a single Y adatom on bare TiN(111), ending in Ti | rev-vdW-DF2 (remark: the program warned about an electronic state) | shortest distance to an Ti atom at the transition state of the lowest-barrier hop 2.80 angstrom | adatom height at the transition state of the easiest hop, relative to the clean surface's outermost atom 2.41 angstrom | Bader charge at the transition state for the most favourable hop 0.54 e | absolute Hirshfeld spin moment of the adatom at the saddle point of the easiest hop 0.07 Bohr magnetons
single Ti adatom on Ti(0001) at −3% biaxial strain | GGA-PBEsol (remark: the clean slab's structure differs between functionals) | shortest distance to an Ti atom at the transition state of the lowest-barrier hop 2.23 angstrom | adatom height at the transition state of the easiest hop, relative to the clean surface's outermost atom 1.49 angstrom | absolute Hirshfeld spin moment of the adatom at the saddle point of the easiest hop 1.06 Bohr magnetons